[Sb(C$_{10}$H$_{13}$N$_2$O$_8$)](aq), roughly square pyramidal, singlet, ligand bound by 2 amine N and 3 carboxyl O, protonated at carboxyl O; ligand, in any protonation state: ethylenediaminetetraacetate | ωB97M-V/SMD//B3LYP-D4 with no outer waters | smallest Sb–O_carboxyl WBI: 0.40 | highest WBI among the bonds from Sb to the ligand's carboxyl O atoms: 0.43 | WBO_min(Sb–N_amine, ligand): 0.35 | greatest Sb–amino N bond order (Wiberg) to the ligand: 0.41